monoclinic SnIn2GeO7 (space group Cm); DFT-HSE06; average distance from Ge to its 4 nearest neighbors 1.751 angstrom; average distance from Sn to its 4 nearest neighbors 1.958 angstrom
monoclinic MoLa2LiO6 (space group P2_1/c), neutral missing oxygen atom (v_{O}) (site 3 of 3), 40-site supercell; DFT-PBEsol (remark: doubtful: two programs disagree under PBEsol); highest spin magnetic moment among all atomic sites 1.010 Bohr magnetons
In3CuAl3Ge2 (space group P-62m); r2SCAN+SOC; volume 19.3 Å3/atom
orthorhombic Al2Co3Ti (space group Cmmm), neutral missing aluminum atom (v_{Al}) (site 2 of 3), 36-site supercell; PBEsol+DMFT; long-time d-shell moment in the paramagnet (maximum over sites) 0.208 Bohr magnetons; largest equal-time local magnetic moment of any d shell 1.588 Bohr magnetons
monoclinic Zr3Hf4N8 (space group C2/m); DFT-r2SCAN; a 9.051 angstrom; cell parameter along the b axis 9.056 angstrom; unit-cell parameter c 6.401 angstrom
monoclinic PbSnGe10S2Se10 (space group Cm); SCAN+rVV10 (remark: doubtful: the gap is so narrow that the bands may be inverted); hole effective mass (harmonic mean over directions) 0.188 m0
monoclinic NbYO4 (space group P2/c), substitutional tantalum on the niobium site (Ta_{Nb}), substitution level 1/4; DFT-r2SCAN; a 5.110 angstrom; cell parameter along the b axis 5.436 angstrom; unit-cell parameter c 5.311 angstrom; average distance from the impurity site to the 4 nearest atoms 1.918 angstrom; volumetric strain based on volume per atom 0.076 %
rhombohedral AgAuPdLa (space group R3m); r2SCAN+SOC; calculated electronic band gap 0.00 eV